DFT results

Crystal, Space group, System, Method, Remark, Result
rutile titanium dioxide, -, "vanadium dopant on a titanium site, charge 0, spin 1/2, about C2v symmetry, nucleus: Ti with 6 O at 1.90 to 2.01 Å, 2.92 Å from the atom with the most spin, mean of 2 alike", r2SCAN on HSE06 geometries, hardly checked against measurements for such a metal; its structure isn't quite that of the measured centre; in a test radical the isotropic part was over 25% off the all-electron value, "isotropic hyperfine parameter a for ⁴⁷Ti -6.01 MHz; axial component of the ⁴⁷Ti hyperfine tensor, (A∥ − a_iso)/2 0.07 MHz"
HfO2, Pca21, "Ti on Hf's site next to interstitial H, charge -2, spin 1/2, about C1 symmetry, nucleus: Ti with 7 O at 2.08 to 2.47 Å, part of the defect and with the most spin", PBEsol on HSE06 geometries, "transition-metal guests' couplings missed their lab check; much of the isotropic part may be the PAW potential's error; the electron may be partly the host's own; the orbital term is left out, and may be large", isotropic hyperfine parameter a for ⁴⁷Ti 36.2 MHz
4H-silicon carbide, -, "Si(C)–Ti(Si), 4H polytype, charge -1, spin 1/2, on the quasi-cubic site of C and the quasi-cubic site of Si, about Cs symmetry, nucleus: Ti with 4 C at 1.98 to 2.36 Å and 3 Si at 2.35 to 2.64 Å, part of the defect and with the most spin", r2SCAN on HSE06 geometries, "transition-metal guests' couplings missed their lab check; a mean over unlike nuclei or directions; much of the isotropic part may be the PAW potential's error; the orbital term is left out, and may be large; in a test radical the isotropic part was over 25% off the all-electron value", isotropic hyperfine parameter a for ⁴⁷Ti 6.99 MHz
tetragonal strontium titanate, -, "Na(Sr)–Na(Sr), charge -1, spin 1/2, about C1 symmetry, nucleus: Ti with 6 O at 1.84 to 2.09 Å, 2.07 Å from the atom with the most spin, mean of 2 alike", HSE, this charge is never the stable one; some of the distortion may be the host's own, "isotropic hyperfine parameter a for ⁴⁷Ti 3.27 MHz; axial component of the ⁴⁷Ti hyperfine tensor, (A∥ − a_iso)/2 -0.21 MHz; ⁴⁷Ti quadrupolar coupling constant -11.3 MHz; asymmetry of the EFG tensor 0.81; atomic spin population (Voronoi partitioning) -0.026 electrons; site-projected net spin of s character (PAW sphere) -0.001 electrons"